Within r²SCAN+rVV10, the reaction La-O + CH3OH → La-OCH3 + H-O of one molecule with one La-O bond in amorphous LaAlO3 (at one 2.64 Å bond picked as typical, with the attacked La bonded to 7 O, and the leaving O to 2 Al and 1 La at angles of 92° and 113° to the bond) (remark: a learned potential made the glass; other bonds change too; rough, as the saddle's unstable mode wasn't resolved; the attacked bond doesn't fully break) is found to have a zero-point vibrational energy (ZPVE) correction to the saddle-point energy relative to the free molecule and the gas-free glass of 0.12 eV.